Computed values

The Zr–C complex (Zr_Al–C_N) in AlN (charge -1, spin 1/2, about Cs symmetry, nucleus: Al with 1 C at 1.91 Å and 3 N at 1.91 to 1.93 Å, 3.29 Å from the atom with the most spin) was studied in r²SCAN on HSE06 geometries (remark: rough, as it's sensitive to the k-mesh; the isotropic part lacks core polarization), where its isotropic ²⁷Al hyperfine coupling a equals 23.2 MHz and its axial ²⁷Al hyperfine coupling b (A∥ = a + 2b) equals 1.70 MHz.
Within HSE06, the C–C complex (C_O–C_O) in α-Al2O3 (R-3c, rhombohedral) (charge +1, spin 1/2, about C1 symmetry, nucleus: Al with 5 O at 1.83 to 2.06 Å and 1 C at 2.09 Å, 2.09 Å from the atom with the most spin) (remark: the isotropic part lacks core polarization) is found to have an isotropic ²⁷Al hyperfine coupling a of 135 MHz and an axial ²⁷Al hyperfine coupling b (A∥ = a + 2b) of 10.9 MHz.